Computed values

N12-SX predicts that AgCu2PSe4 [I-42m, tetragonal] has a calculated band gap of 1.27 eV. DFT-PBEsol predicts that the (100) surface of BaRh2Zn2 [I4/mmm] (11.2 Å film) (remark: doubtful) has a density of states within about 0.2 eV of the Fermi level of 0.678 states/eV per atom. DFT-r2SCAN predicts that ScTi15In4C8P4 [P3m1, trigonal] has a lattice constant a of 6.344 Å and a lattice constant c of 12.87 Å. mBEEF predicts that Al6C3N2 [R-3m] has a calculated gap between filled and empty levels of 0.036 eV. DFT-PBEsol predicts that an Al substitutional on Co in CdCo2F6 [P-31m, trigonal] (1 of 6 replaced) (remark: doubtful: it relaxed to a cell whose proportions differ from the given one's by over 8%) has a net spin moment of the cell of 14 μB and a largest spin moment on one atom of 2.508 μB. DFT-r2SCAN predicts that a neutral Ti vacancy defect in ZrTiAs2Te2 [Imm2, orthorhombic] (30-atom host supercell) has a density of states within about 0.4 eV of the Fermi level of 0.384 states/eV per atom. DFT-PBEsol gives neutral Zr on the Ag site in ZrAgCu [P-6m2, hexagonal] (36-atom simulation cell, with respect to the elemental phases) a formation energy of 1.32 eV. SevenNet-l3i5 (machine-learned potential) predicts that Nb substituting for Ti in Ti2CoPd [P4/mmm] (1 in 16) has a substitution energy of 0.61 eV. DFT-r2SCAN predicts that the neutral H interstitial in tellurium trioxide (TeO3) [P6322, hexagonal] (48-site supercell, μ_O at the O-rich limit) has a formation energy of -0.93 eV. CAM-B3LYP gives HfSn4S2Se8 [P3m1, trigonal] a calculated widest gap near the Fermi level of 3.609 eV and a calculated gap between filled and empty levels of 3.609 eV. DFT (LDA) predicts that B4P2AsSb [R3m] has an electron effective mass of 0.31 electron masses. DFT-PBEsol predicts that a neutral H vacancy defect in KPO2H2 [C2/c, monoclinic] (24-atom host supercell) has a net spin moment of the cell of 1 μB. DFT (LDA) gives a neutral Ge vacancy defect in Pt4Pd5Ge4 [P-1, triclinic] (26-atom simulation cell, with respect to the elemental phases) (remark: doubtful: it includes the strain energy of another functional's geometry) a formation energy of 2.64 eV. PET-OMat-S (machine-learned potential) gives a (010)-oriented surface of ScPd6Ga2 [C2/m, monoclinic] (6.7 Å thick film) (remark: doubtful: the cells may differ in a second way, such as a distortion that only some of them made, so their differences needn't come from the stated change) a surface energy of 1.06 J/m². MACE-MPA-0 (machine-learned potential) predicts that Al2GeTe [I-42d, tetragonal] has a bulk modulus of 51 GPa. HISS gives a Ge substitutional on Si (9-fold site) in Sc2ZrNi4Si4 [Immm, orthorhombic] (25% Ge-doped) a density of states within about 0.4 eV of the Fermi level of 0.311 states/eV per atom. DFT-r2SCAN gives a Fe substitutional on Ir in A15 Mo3Ir (1 of 8 replaced) a lattice constant a of 4.960 Å, a mean distance from the doped site to its 12 nearest neighbours of 2.734 Å and a change in volume per atom of -0.430 %. BLYP gives an Au substitutional on Zr in AlB2-type zirconium diboride [P6/mmm, hexagonal] (1 of 8 replaced) (remark: doubtful: it includes the strain energy of another functional's geometry) a substitution energy of 5.95 eV. DFT-PBEsol gives Pb substituting for Mg (next to 4 Hf and 8 In) in Mg3HfIn4 [C2/m] (1 in 12) a substitution energy of 0.58 eV. DFT-r2SCAN gives a Zr substitutional on Ti in TiAlN [I-4m2, tetragonal] (1 of 10 replaced) a density of states within about 0.4 eV of the Fermi level of 0.479 states/eV per atom. DFT-PBEsol predicts that MgZr2Pt [P4mm, tetragonal] has a density of states within about 0.4 eV of the Fermi level of 0.574 states/eV per atom. mBEEF predicts that HfSe [I41md, tetragonal] has a volume of 18.8 Å³ per atom. MACE-MPA-0 (machine-learned potential) predicts that the neutral C interstitial in HfZrCoSi2 [C2/m, monoclinic] (30-atom simulation cell, with respect to the elemental phases) has a formation energy of 1.11 eV. HISS gives a Si substitutional on C in Hf4C2SbTe [P-6m2, hexagonal] (1 of 8 replaced) a density of states within about 0.4 eV of the Fermi level of 0.260 states/eV per atom.